We ran r2SCAN on a dilute solid solution of rhodium in Pd3S (space group Cmcm) (remark: it replaces Pd; with a chemical potential of -0.06 eV for the replaced atom) and found that its solution energy relative to the elemental solute is 0.26 eV.